Simulation summary

TiVO4 (Cmmm), under biaxial strain of -2.4% in the (100) plane; DFT (PBE); calculated electronic band gap 0.00 eV